crystal  space group  case  theory  remark  result
NaAuS$_2$  I4$_1$/amd  -  PET-MAD-S 1.6 (machine-learned potential)  -  K$_0$ 48 GPa
Li$_6$HgO$_4$  P4$_2$/nmc  -  DFT (PBE)  -  lowest optical-branch frequency at the BZ center (negative for an imaginary mode) -117.5 cm-1; average high-frequency dielectric constant 3.929; orientationally averaged refractive index in the long-wavelength limit 1.982
Zr$_2$Mo$_5$CrN$_8$  P2/m  under 9 GPa pressure  vdW-DF2  -  mean atomic volume 11 Å^3/atom
TiNbVN3  P-6m2  P-6m2 order with 0% unlike pairs  MS2  doubtful: it includes the strain energy of another functional's geometry  ΔE$_f$ -1.2 eV/atom